Simulation summary

Within PET-OMat-S (machine-learned potential), Ni-site Co (Co(Ni)) (site 2 of 2) in TiNi4Al5 (space group P4/mmm, no. 123) (1 out of 16) is found to have a substitution energy of 0.21 eV.

Ir substituting for Ga in Ti2GaC MAX phase (space group P63/mmc) (1 in 8) was studied in r2SCAN, where its lattice constant a equals 3.059 Å, its lattice constant c equals 13.30 Å, its mean distance from the doped site to its 12 nearest neighbours equals 2.905 Å and its change in volume per atom equals -1.023 %.